DFT (PBEsol) gives MgAg2SnTe3Se (Ama2, No. 40) an E − E(Cm order, 50% unlike pairs) of 4.050 meV per atom.